{"compound": "IGZO", "space_group": "P2/m, no. 10", "system": "Zn on the Ga site next to a Hf dopant on an In site (Zn_Ga–Hf_In), Ga and Zn ordered in rows, charge +1, spin 1/2, on the In site with 6 O at a mean 2.19 Å, about Cs symmetry, nucleus: Zn with 5 O at 1.96 to 2.20 Å, 2.05 Å from the atom with the most spin, mean of 2 alike", "method": "r2SCAN on HSE06 geometries", "remark": "the isotropic part lacks core polarization", "a_iso(⁶⁷Zn) [MHz]": -12.9, "axial component (A∥ − A_iso)/2 of the ⁶⁷Zn hyperfine tensor [MHz]": -1.01}
{"compound": "wurtzite ZnO", "space_group": "P63mc", "system": "In on Zn's site next to N on O's site, charge +1, spin 1/2, about C1 symmetry, nucleus: Zn with 3 O at 1.93 to 1.96 Å and 1 N at 2.12 Å, 2.12 Å from the atom with the most spin", "method": "HSE06", "remark": "the isotropic part lacks core polarization", "a_iso(⁶⁷Zn) [MHz]": -27.8, "axial component (A∥ − A_iso)/2 of the ⁶⁷Zn hyperfine tensor [MHz]": 10.2}
{"compound": "wurtzite aluminum nitride", "system": "Zn dopant on an Al site next to a Ca dopant on an Al site (Zn_Al–Ca_Al), charge +1, spin 3/2, about Cs symmetry, nucleus: Zn with 4 N at 1.97 to 2.07 Å, part of the defect, 3.96 Å from the atom with the most spin", "method": "r2SCAN on HSE06 geometries", "remark": "a state with opposed spins is lower; the ground state is unsure; the isotropic part lacks core polarization", "a_iso(⁶⁷Zn) [MHz]": -12.8, "axial component (A∥ − A_iso)/2 of the ⁶⁷Zn hyperfine tensor [MHz]": 2.40}
{"compound": "α-alumina", "system": "Zn dopant on an Al site next to a Zn dopant on an Al site (Zn_Al–Zn_Al), charge +1, spin 3/2, about C1 symmetry, nucleus: Zn with 6 O at 1.92 to 2.14 Å, part of the defect, 2.05 Å from the atom with the most spin", "method": "r2SCAN on HSE06 geometries", "remark": "the ground state is unsure; the isotropic part lacks core polarization", "a_iso(⁶⁷Zn) [MHz]": -27.3, "axial component (A∥ − A_iso)/2 of the ⁶⁷Zn hyperfine tensor [MHz]": 2.30}
{"compound": "diamond cubic silicon", "system": "Zn on a lattice site next to Pt on a lattice site (Zn_Si–Pt_Si), charge -1, spin 1/2, about Cs symmetry, nucleus: Zn with 3 Si at 2.35 to 2.37 Å and 1 Pt at 2.54 Å, part of the defect, 2.54 Å from the atom with the most spin", "method": "DD-PBE0 on HSE06 geometries", "remark": "sensitive to the k-mesh; rough, as it's sensitive to the k-mesh; the isotropic part lacks core polarization", "a_iso(⁶⁷Zn) [MHz]": -8.50, "axial component (A∥ − A_iso)/2 of the ⁶⁷Zn hyperfine tensor [MHz]": 2.17}
{"compound": "β-gallium oxide", "system": "Zn dopant on a Ga site next to an In dopant on a Ga site (Zn_Ga–In_Ga), charge 0, spin 1/2, on the Ga site with 4 O at a mean 1.84 Å and the Ga site with 6 O at a mean 2.00 Å, about Cs symmetry, nucleus: Zn with 4 O at 1.88 to 2.02 Å, part of the defect, 2.02 Å from the atom with the most spin", "method": "r2SCAN on HSE06 geometries", "remark": "the isotropic part lacks core polarization", "a_iso(⁶⁷Zn) [MHz]": -26.4, "axial component (A∥ − A_iso)/2 of the ⁶⁷Zn hyperfine tensor [MHz]": 5.33}